DFT results

When Sb substituting for Zn in chalcopyrite ZnSiAs2 (space group I-42d) (1 in 16) is calculated with PBEsol (remark: doubtful), the substitutional energy is 2.9 eV.

When Cd substituting for Ga (next to 2 Ga and 1 Zn) in Y3Zn2Ga4 (space group C2/m) (1 in 12) is calculated with r2SCAN+rVV10, the substitutional energy is 0.8 eV.

We ran PBEsol+D3(BJ) on a Lu dopant on a Sn site in scrutinyite-type SnO₂ (1/8 substitution) (remark: doubtful: it includes the strain energy of another functional's geometry) and found that its substitutional energy is -3.0 eV.

We ran PET-OMAD-S (machine-learned potential) on Cd substituting for Ag in AgCu2PS4 (space group Pmn21) (1 in 4) and found that its substitutional energy is -0.3 eV.

When Be substituting for N (site 1 of 2) in IrN2 (space group P21/c) (1 in 24) is calculated with LDA (remark: doubtful: it includes the strain energy of another functional's geometry), the substitutional energy is 2.1 eV.

When a Cl dopant on an O site (4-fold site) in BaNb₄O₆ (space group Cmmm, orthorhombic) (1/18 substitution) is calculated with r2SCAN+D3(BJ) (remark: doubtful: it includes the strain energy of another functional's geometry), the substitutional energy is 5.8 eV.

We ran HSE06 on a P dopant on a N site in Ti₃CAsN (space group P-3m1, trigonal) (1/8 substitution) (remark: doubtful: it includes the strain energy of another functional's geometry) and found that its substitutional energy is 2.6 eV.

When Sb substituting for Cd in Ag2CdSiSe4 (space group I-42m) (1 in 4) is calculated with r2SCAN, the substitutional energy is 2.3 eV.

When a Sn dopant on an In site (14-fold site) in Ca₄MgIn₃ (space group R-3m, rhombohedral) (1/12 substitution) is calculated with SevenNet-l3i5 (machine-learned potential), the substitutional energy is -0.4 eV.

When Au substituting for Pd (site 1 of 3) in Ca6Pd5 (space group C2/m) (1 in 15) is calculated with LDA (remark: doubtful: it includes the strain energy of another functional's geometry), the substitutional energy is -0.3 eV.

When a Pb dopant on a Ga site in TiNbMoGa (space group P4mm, tetragonal) (1/8 substitution) is calculated with SevenNet-l3i5 (machine-learned potential), the substitutional energy is 1.5 eV.

We ran PBEsol on a Pb dopant on an Y site in M-YNbO₄ (1/4 substitution) and found that its substitutional energy is 7.9 eV.

We ran BEEF-vdW on a La dopant on an Y site (next to 7 Pd) in Y₄Pd₃Cu (space group Pmm2, orthorhombic) (1/16 substitution) (remark: doubtful: it includes the strain energy of another functional's geometry) and found that its substitutional energy is 0.2 eV.

We ran r2SCAN+SOC on a Sb dopant on a Bi site (3-fold site) in Bi₄As₃ (space group R-3m, rhombohedral) (1/16 substitution) (remark: doubtful: it includes the strain energy of another functional's geometry) and found that its substitutional energy is 0.1 eV.

When a P dopant on a N site (site 2 of 3) in Ti₃VCN₃ (space group R3m, rhombohedral) (1/12 substitution) is calculated with r2SCAN-L (remark: doubtful: it includes the strain energy of another functional's geometry), the substitutional energy is 3.2 eV.

When La substituting for Sc in Sc2AsS (space group R-3m) (1 in 14) is calculated with PBEsol, the substitutional energy is 0.3 eV.